orthorhombic Mg2Cu2SiGeO8 (Imm2, orthorhombic), +3.6% (100) biaxial strain by PBEsol => density of states within about 0.4 eV of the Fermi level 0.330 states/eV per atom, spin polarisation near the Fermi level -71.80 %, largest spin moment on one atom 0.574 μB, mean in-plane stress, positive in tension 10.70 GPa
hexagonal NbMo3S8 (P-6m2, hexagonal), -1.5% (0001) biaxial strain by PBE+D3(BJ) => density of states within about 0.4 eV of the Fermi level 0.189 states/eV per atom, energy relative to the unstrained cell 7.474 meV/atom, mean in-plane stress, positive in tension -4.392 GPa
monoclinic TiFe5Co6 (P2/m, monoclinic) by LDA (remark: doubtful) => density of states within about 0.4 eV of the Fermi level 1.071 states/eV per atom, spin polarisation near the Fermi level -49.08 %
trigonal Hf3Ta2Se8Te2 (P3m1, trigonal), at 1 gigapascals by r²SCAN+D3(BJ) => density of states within about 0.4 eV of the Fermi level 0.343 states/eV per atom
tetragonal La2NiAl8 (P4/mmm, tetragonal), +3.38% shear, axes [001] and [110] by PBEsol => density of states within about 0.4 eV of the Fermi level 0.395 states/eV per atom
orthorhombic AuFeOTe (Cmme, orthorhombic) by PBE (remark: doubtful: the average over energy may be far from the value at the Fermi level itself, and can even change the other way) => density of states within about 0.4 eV of the Fermi level 0.726 states/eV per atom
Fe13Mn3 (P4/mmm), +0.75% biaxial strain in the (001) plane by PBEsol => density of states within about 0.4 eV of the Fermi level 1.118 states/eV per atom, spin polarisation near the Fermi level 42.05 %, largest spin moment on one atom 2.228 μB, energy relative to the unstrained cell 1.074 meV/atom, mean in-plane stress, positive in tension 2.302 GPa
trigonal Sn4Si4C5Ge3 (P3m1, trigonal) by vdW-DF-cx => density of states within about 0.4 eV of the Fermi level 0.150 states/eV per atom
alpha-bismuth by LDA => density of states within about 0.4 eV of the Fermi level 0.177 states/eV per atom
orthorhombic IrPtCu9Al (Imm2, orthorhombic), -4.5% (001) biaxial strain by LDA => density of states within about 0.4 eV of the Fermi level 0.390 states/eV per atom, energy relative to the unstrained cell 27.58 meV/atom, mean in-plane stress, positive in tension -9.685 GPa
monoclinic MoReS2Te2 (Pm, monoclinic) by PBE => density of states within about 0.4 eV of the Fermi level 0.221 states/eV per atom
trigonal Cu6SeS5 (P3m1, trigonal) by r²SCAN+SOC => density of states within about 0.4 eV of the Fermi level 0.326 states/eV per atom
tetragonal Ag2Li4BiSb (P4/nmm, tetragonal), uniaxial strain ∥ [100]: +1% by MS2 => density of states within about 0.4 eV of the Fermi level 0.172 states/eV per atom
W4Se3Te5 (Pm), +1.5% biaxial strain in the (001) plane, other dimensions held by r²SCAN+D3(BJ) => density of states within about 0.4 eV of the Fermi level 0.228 states/eV per atom, energy relative to the unstrained cell 6.897 meV/atom, mean in-plane stress, positive in tension 2.988 GPa
Ta5Cr5N12 (P321) by PBEsol => density of states within about 0.4 eV of the Fermi level 0.371 states/eV per atom, spin polarisation near the Fermi level 49.87 %, largest spin moment on one atom 2.025 μB
hexagonal Li8RhO6 (P63cm, hexagonal) by PBE (remark: doubtful: the k-mesh, or the interpolation on it, may be too coarse) => density of states within about 0.4 eV of the Fermi level 0.113 states/eV per atom
orthorhombic Ni3AgCu2Sn2 (Cmmm, orthorhombic) by LDA => density of states within about 0.4 eV of the Fermi level 0.510 states/eV per atom
NbW3S8 (Cm), -3% uniaxial strain along [010] by rev-vdW-DF2 => density of states within about 0.4 eV of the Fermi level 0.331 states/eV per atom, energy relative to the unstrained cell 11.86 meV/atom, uniaxial stress, positive in tension -7.079 GPa
monoclinic Sc2Ta2Al3GaSi4 (C2, monoclinic), under biaxial strain of -3% in the (001) plane, other dimensions fixed by PBEsol => density of states within about 0.4 eV of the Fermi level 0.640 states/eV per atom
orthorhombic NbWMo2S8 (Pmm2, orthorhombic), -1% (010) biaxial strain by optB88-vdW => density of states within about 0.4 eV of the Fermi level 0.230 states/eV per atom
MgFeO2 (Pmmm) by LDA (remark: doubtful) => density of states within about 0.4 eV of the Fermi level 0.695 states/eV per atom
WMo3N2 (Imm2) by rSCAN => density of states within about 0.4 eV of the Fermi level 0.555 states/eV per atom
orthorhombic WTa3O8 (Pmmm, orthorhombic), uniaxial strain ∥ [100]: -0.8% by PBE => density of states within about 0.4 eV of the Fermi level 0.425 states/eV per atom, energy relative to the unstrained cell 0.759 meV/atom, uniaxial stress, positive in tension -2.503 GPa
Zr3TiN4 (Imma) by r2SCAN => density of states within about 0.4 eV of the Fermi level 0.382 states/eV per atom, energy relative to the P4/mmm order 0.293 meV/atom
Mn2HgSn (Pmmm), +1.5% biaxial strain in the (100) plane by LDA => density of states within about 0.4 eV of the Fermi level 0.681 states/eV per atom, largest spin moment on one atom 3.837 μB
Sr2Pd5Cd5 (P-6m2) by PW91 => density of states within about 0.4 eV of the Fermi level 0.399 states/eV per atom
TaVN2 (P-6), +1.5% uniaxial strain along [1-100], other dimensions held by PBE => density of states within about 0.4 eV of the Fermi level 0.252 states/eV per atom, energy relative to the unstrained cell 3.450 meV/atom, uniaxial stress, positive in tension 7.108 GPa
monoclinic Ta2Nb5C7 (C2/m, monoclinic), keeping the Ta2Nb5N7 lattice by PBEsol => density of states within about 0.4 eV of the Fermi level 0.329 states/eV per atom
B6N3AsP2 (Cm), +3% biaxial strain in the (001) plane by LDA => density of states within about 0.4 eV of the Fermi level 0.030 states/eV per atom
hexagonal Zr4AlN3 (P63/mmc, hexagonal) by r2SCAN => density of states within about 0.4 eV of the Fermi level 0.252 states/eV per atom
orthorhombic NbW2MoS8 (Pmm2, orthorhombic) by r2SCAN => density of states within about 0.4 eV of the Fermi level 0.222 states/eV per atom
tetragonal V13Co3 (P4/mmm, tetragonal) by PBEsol => density of states within about 0.4 eV of the Fermi level 1.081 states/eV per atom